DFT results

When a neutral Ga vacancy (site 5 of 5) in In2Ga5As5Sb2 (space group Cm) (42-atom cell, from the pure elements) is calculated with r²SCAN (remark: doubtful), the ΔEf is 2.1 eV.